DD-PBE0 on HSE06 geometries gives the Hf–Al complex (Hf(Y)–Al(Y)) in cubic Y2O3 (space group #206) (charge 0, spin 1/2, on the Y site with 6 O at a mean 2.28 Å and the Y site with 6 O at a mean 2.28 Å, about C1 symmetry, nucleus: O with 1 Hf at 2.08 Å and 3 Y at 2.27 to 2.33 Å, 4.16 Å from the atom with the most spin) an a_iso(¹⁷O) of -14.8 MHz, an axial component of the ¹⁷O hyperfine tensor, (A∥ − A_iso)/2 of -2.48 MHz, a ¹⁷O quadrupolar coupling constant CQ of -0.89 MHz and a net unpaired spin inside the atomic Voronoi polyhedron of 0.055 electrons.

HSE06 + transition-state theory with r2SCAN prefactors predicts that H_i in a-In-Ga-O (In:Ga = 1:5) (site mean) (remark: a learned potential made the glass; not checked against measurements; leaves out hops that are too fast for the theory, which lowers the mean) has a log₁₀ Γ (Γ in s⁻¹), minimum-barrier O-to-O proton hop, charge +1, T = 100 °C of 3.4.

r2SCAN molecular dynamics gives one impact of a neutral 50 eV Ar atom on hydroxylated monoclinic HfO2(-111), with 2.3 terminal OH, 2.3 bridging OH and 2.3 H2O per nm² (normal incidence, impact parameter 1.16 Å to H (0.2 Å above the top) and 1.18 Å to O (0.3 Å below the top), slab at 0 K) (remark: the total energy wasn't well conserved; one trajectory, not a mean) a kinetic energy of the remaining atoms at the end of the simulation (317 fs) of 14.07 eV, a change in potential energy ΔU at the end of the trajectory, t = 317 fs of 18.77 eV and a dissipated energy E_diss from damping that mimics the surrounding solid (end of run, 317 fs) of 10.17 eV.

PBEsol on rescaled r2SCAN geometries (VASP) predicts that Ga_Al at the ISF on the (111) plane in aluminum nitride (AlN) (space group #216) (0 charge state, referenced to the corresponding site in the bulk) (remark: not checked against measurements) has an E_seg (hexagonal stacking, 0.3 Å from the fault midplane toward the cation face) of 0.060 eV, a segregation energy E_seg (negative if favourable) in locally hexagonal stacking, 2.2 Å from the fault centre on the anion-face side of 0.017 eV and a site energy at 4.7 Å from the fault center toward the anion face (cubic stacking) of 0.002 eV.